Computed values

When the (0001) facet of 4H-Ag (16.7 Å film) is calculated with RPBE, the surface energy is 0.53 J/m². Experiment gives Ag (Fm-3m) a mean surface energy of 1.12 J/m² (polycrystal).